{"formula": "heavily phosphorus-doped 4H-SiC (P6_3mc) with 0.781% silicon-site substitution (3.8×10²⁰ cm⁻³)", "case": "neutral dopant in a periodic supercell, quasi-cubic site with 4 C neighbors, undoped r2SCAN lattice parameters, 3m site symmetry, without SOC", "xc": "TASK on r²SCAN geometries", "remark": "the same calculation in HSE06 missed its lab check; another form is close in energy, and other methods may prefer it", "height of the Fermi level above the valence band top [eV]": 3.171, "optical effective mass of electrons m*_opt [m₀]": 0.390, "ωp (unscreened) [eV]": 1.16}
{"formula": "amorphous oxide with a metal composition of In:Ga:Zn = 3:1:1", "case": "H atom (neighbours In at 1.91 Å (which has 5 O), In at 1.98 Å (5 O), In at 2.38 Å (5 O); nearest O at 2.73 and 2.79 Å) at an O vacancy holding one H (charge +1; as H on metal; the missing O was bonded to 3 In; nearest metals In at 2.0 Å, In at 2.1 Å, In at 2.2 Å, In at 3.2 Å and Ga at 3.6 Å)", "xc": "DFT-r2SCAN", "remark": "such values missed their lab check, which had only other elements; a learned potential made the glass", "²H NMR quadrupolar coupling parameter C_Q [MHz]": 0.045, "η (EFG)": 0.68}
{"formula": "amorphous oxide with a metal composition of In:Ga:Zn = 2:2:1", "case": "O atom (bonded to 2 In, 1 Ga and 1 Zn at 1.92 to 2.27 Å), no defects, quench #7", "xc": "DFT-r2SCAN", "remark": "such values missed their lab check; a learned potential made the glass", "¹⁷O C_Q [MHz]": 2.00, "η (EFG)": 0.16}
{"formula": "interstitial H in amorphous InGaZnO4 of low density (5.53 g/cm³)", "case": "168-atom sample no. 6", "xc": "DFT-HSE06", "remark": "a learned potential made the glass; not checked against measurements; the RPA puts such levels lower in energy", "thermodynamic transition level (+1/-1) below EC (most favorable site per charge state, only hydride configurations at q = -1) [eV]": -0.70, "(+1/-1) charge transition level below the conduction band minimum, between the most stable site of each charge state [eV]": -0.31}
{"formula": "4H-SiC", "case": "Si on the C site next to a C self-interstitial, polytype 4H, defect charge 0, C position with 4-fold Si coordination at 1.89 Å", "xc": "DFT-r2SCAN", "remark": "such values missed their lab check", "initial-state C 1s core-level shift ΔEB with respect to the perfect crystal for the atom at 0.9 Å from the defect centre [eV]": -0.24, "initial-state C 1s core-level shift ΔEB with respect to the perfect crystal for the atom at 2.3 Å from the defect centre [eV]": 0.01, "initial-state C 1s core-level shift ΔEB with respect to the perfect crystal for the atom at 2.7 Å from the defect centre [eV]": -0.39, "initial-state C 1s core-level shift ΔEB with respect to the perfect crystal for the atom at 2.8 Å from the defect centre [eV]": -0.27, "initial-state C 1s core-level shift ΔEB with respect to the perfect crystal for the atom at 3.0 Å from the defect centre [eV]": 0.04, "initial-state C 1s core-level shift ΔEB with respect to the perfect crystal for the atom at 3.2 Å from the defect centre [eV]": 0.02}
{"formula": "surface reaction CH3C(O)CCHC(CCH)CH(CH)CH2_ads → CH3C(O)CCHC(CCH)CH(C)CH2_ads + H_ads on single-crystal Ru(10-15)", "xc": "r²SCAN+rVV10//rev-vdW-DF2", "remark": "not checked against measurements", "reaction energy for separately adsorbed reactants and products [eV]": -0.32}
{"formula": "hydroxylated α-quartz SiO2(0001) surface with a geminal silanol density of 9.7 OH/nm²", "case": "etch step (*O)2SiF2 + HF(g) + H2O(g) → (*O)SiF3 + *OH + H2O(g) (HF breaking the Si-O back bond, with H2O as the proton's relay), cell area 1.44 nm²", "xc": "HSE06-D3(BJ)//r²SCAN+rVV10", "remark": "r2SCAN+rVV10 missed its lab check on barriers; a higher saddle may lie on the way; a lower path may exist; the saddle covers only a later part of the step", "activation energy Ea, referenced to the adsorbed state [eV]": 1.33, "TS energy relative to separated reactants [eV]": 0.03}
{"formula": "bare Mo(110)", "case": "surface Mo atom (bonded to H and 10 Mo, and to Hf of the adsorbate; 0.1 Å above the adsorbate-free surface's top heavy atom) beside reacted HfCp2Me2 (split into C11H13Hf (on Mo) and CH3 (on Mo)), coverage 0.89 per nm²", "xc": "r²SCAN ΔSCF on r²SCAN+rVV10 geometries", "remark": "its lab check passed, but had no case like this; other products may be lower", "BE(Mo 3d5/2) relative to the Fermi edge with single-line experimental calibration [eV]": 227.82, "molybdenum 3d5/2 core-electron binding energy shift (ΔCEBE) from the same level in the substrate [eV]": -0.08, "initial-state part of BE(Mo 3d5/2) − BE(substrate Mo 3d5/2) [eV]": 0.04, "screening component of the substrate-referenced molybdenum 3d5/2 binding-energy shift [eV]": -0.12}
{"formula": "uncovered (100) face of nickel", "xc": "RPBE on r²SCAN+rVV10 geometries", "work function φ [eV]": 4.74}
{"formula": "clean Si(001)-(2×1) with one As atom in the nearest equivalent top-layer site not bonded to the reaction site", "case": "reaction BH3(g) → BH2* + H* (dissociative adsorption) at the two atoms of one dimer (bare Si and bare Si), surface supercell of 2.36 nm²", "xc": "r²SCAN+rVV10", "B-Si internuclear distance across the new bond in the optimized product structure [Å]": 1.94, "H-Si internuclear distance across the new bond in the optimized product structure [Å]": 1.50}
{"formula": "CrB-type AlHf", "xc": "TASK", "remark": "not checked against measurements", "ρ₀λ product along a (constant mean free path approximation) [×10⁻¹⁶ Ω m²]": 7.12, "(ρ₀λ)_b, constant mean free path [×10⁻¹⁶ Ω m²]": 21.1, "ρ₀λ product along c (constant mean free path approximation) [×10⁻¹⁶ Ω m²]": 19.9, "(ρ₀λ)_avg, average over transport directions, constant mean free path [×10⁻¹⁶ Ω m²]": 12.6}
{"formula": "amorphous In-Ga-Zn oxide (In:Ga:Zn = 3:1:2)", "case": "O atom (bonded to 1 In and 3 Zn; 3.35 Å from the defect) at an O vacancy holding one H (charge +1; as H on metal; the missing O was bonded to 2 In and 2 Zn; nearest metals Zn at 1.9 Å, In at 2.1 Å, In at 2.9 Å, Zn at 3.1 Å and Ga at 3.1 Å)", "xc": "DFT-r2SCAN", "remark": "such values missed their lab check; a learned potential made the glass; the sign means little, as η is near 1", "¹⁷O C_Q [MHz]": -2.72, "η (EFG)": 0.98}
{"formula": "(001)-oriented SrMoO3/P4mm-PbTiO3/SrMoO3 heterostructure with MoO2-terminated electrodes under short-circuit boundary conditions", "case": "17 cation planes with PbO outermost, SrMoO3 (Pm-3m perovskite) strained to the film's in-plane cell, sharp-interface monodomain model", "xc": "TASK on r²SCAN+rVV10 geometries", "remark": "the same calculation in r2SCAN+rVV10 missed its lab check; sensitive to the k-mesh; carriers spilled into the film in r2SCAN+rVV10, so barriers and fields reflect a pinned band edge, not the interface; includes any change in the interface's bonding", "n-type SBH difference between polarization states (away from minus toward the electrode) [eV]": 0.99}
{"formula": "monoclinic HfO2(-111) hydroxylated to 2.3 bridged and 2.3 terminal OH groups/nm²", "case": "surface O atom (bonded to H and Hf, and to Si of the adsorbate; donating an H bond to O; 0.1 Å below the adsorbate-free surface's top heavy atom) beside intact adsorbed Si2Cl6, θ = 0.76 nm⁻²", "xc": "r²SCAN+rVV10", "remark": "partly dissociated, with a bond stretched by over 18%; at best metastable, as a reacted form is lower", "O–H bond length [Å]": 0.97, "O–Hf bond length [Å]": 2.33, "O(surface)-Si(adsorbate) bond distance [Å]": 1.72, "H···A contact length of the donated hydrogen bond (A = O) [Å]": 1.99}
{"formula": "clean (110) facet of W", "case": "(cyclopentadienyl)tris(dimethylamido)hafnium adsorbed on a full inhibitor layer of butylphosphonic acid (bound by BuPO3H2 → PC4H10O3* + ½ H2; 5.4 per nm²), less one molecule per cell,, surface cell area 1.48 nm², p = 10 Pa", "xc": "transition-state theory on optB88-vdW//r²SCAN+rVV10", "remark": "not checked against measurements; the reference layer relaxed to a lower form; with estimated vibrations", "base-10 logarithm of the equilibrium fractional coverage of the intact adsorbate at 250 °C, without reactions": -8.5}
{"formula": "amorphous Al2O3 with 7.2 OH/nm²", "case": "reaction OH* + iPrOH → OiPr* + H2O (iPrOH = isopropanol), surface cell area 1.11 nm², p = 10 Pa", "xc": "transition-state theory on optB88-vdW//r²SCAN+rVV10", "remark": "not checked against measurements; one patch of a glass that a learned potential made; the slab has a lower form", "Arrhenius activation energy for desorption of the gaseous product at 250 °C [eV]": 0.50, "log10(k_des/s⁻¹) of the gaseous product at 250 °C": 11.3}
{"formula": "NiHf4P", "sg": "P4/mcc", "case": "crystal structure from r2SCAN", "xc": "HSE06 + Boltzmann transport with a constant mean free path", "remark": "not checked against measurements", "relative resistivity change in a transverse magnetic field (orbital effect, averaged over three axes, B times mean free path of 100 T nm) [%]": 4.3, "relative resistivity change in a transverse magnetic field (orbital effect, averaged over three axes, B times mean free path of 1000 T nm) [%]": 110, "longitudinal orbital magnetoresistance Δρ/ρ at Bℓ = 100 T nm, averaged over three axes [%]": 1.7, "longitudinal orbital magnetoresistance Δρ/ρ at Bℓ = 1000 T nm, averaged over three axes [%]": 27}
{"formula": "single Pt adatom on Pt(110)-(1×2), with missing rows", "xc": "r²SCAN+rVV10", "remark": "the program warned about an electronic state; the slab's magnetism may be an artefact", "closest Pt separation at the diffusion saddle point (lowest-barrier hop) [Å]": 2.48, "height h at the TS of the most favorable hop, above the top atom of the clean surface [Å]": 1.10, "Bader charge at the transition state of the lowest-barrier hop [e]": -0.07, "magnitude of the Hirshfeld atomic spin population N↑ − N↓ of the adatom at the easiest hop's saddle point [Bohr magnetons]": 0.02}
{"formula": "wurtzite-type GaN with charge-balanced vacancy concentrations of 4.17% on the cation sublattice and 4.17% on the N sublattice", "case": "no applied stress, Ga46N46 supercell, polarization reversed uniformly by way of the layered hexagonal phase", "xc": "r²SCAN+rVV10", "spontaneous polarization Ps (half the switched charge along c) [μC cm⁻²]": 122.1, "mean anion travel with respect to the cation sublattice [Å]": 1.240, "Z* of an anion averaged over its travel [e]": -2.93}
{"formula": "SiON wet-etch step in which HF cleaves the Si-N bond of the model cluster Si(OSiH3)2(NH2)-NHSiH3 in water", "case": "3 additional explicit water molecules, 1 M etchant, associative mechanism", "xc": "PBE0-D3(BJ)/SMD//B3LYP-D4", "remark": "this method missed its lab check", "ΔG(INT3, adduct) vs. separated reactants at 25 °C [kJ/mol]": -33.5, "relative Gibbs energy of TS4 (Si-N bond breaking, 25 °C, separated reactants set to zero) [kJ/mol]": -16.3, "ΔG of the product complex vs. separated reactants (25 °C) [kJ/mol]": -60.3}
{"formula": "*Al(N(CH3)2)2 + *TiCl4 → *Al(N(CH3)2)2Cl + *TiCl3 step over the Al-terminated γ-TiAl (110) facet", "xc": "harmonic transition-state theory on RPBE//rev-vdW-DF2", "remark": "may include the slab's own magnetism; the program warned about an electronic state; close to its periodic image, so may depend on the cell's size", "300 °C reverse rate constant per site at unit coverages, log10(k/s⁻¹)": 9.1}
{"formula": "gaseous AsOF2⁻", "case": "singlet, anion of: difluorooxoarsenic", "xc": "ωB97X-D3(BJ)", "Hirshfeld charge on As [e]": 0.19, "Hirshfeld charge on O [e]": -0.55, "Hirshfeld charge on each F atom [e]": -0.32}
{"formula": "HCOOH* → HCO* + OH* on CO/Rh(111) (CO precoverage = 9.9 nm⁻²)", "case": "A = 1.01 nm²", "xc": "optB88-vdW//rev-vdW-DF2", "remark": "the same calculation in rev-vdW-DF2 missed its lab check on clean surfaces' barriers; the barrier may be too high, as the path starts above the reactants' lowest state; the clean surface's value is doubtful", "ΔΔE_TS (covered − clean, each vs. gas phase) [eV]": 0.77}
{"formula": "Pb adatom on a free-standing 1H-NbS2 monolayer containing a single top-layer S vacancy", "case": "at the saddle point for penetration through the sheet", "xc": "rev-vdW-DF2", "height above the mid-plane of the sheet [Å]": 1.45, "Bader charge of Pb [e]": 0.81, "Pb magnetic moment (Hirshfeld) [Bohr magnetons]": 0.00, "total magnetic moment [Bohr magnetons]": 0, "nearest-neighbour Pb–S distance [Å]": 2.50, "nearest-neighbour Pb–Nb distance [Å]": 3.17}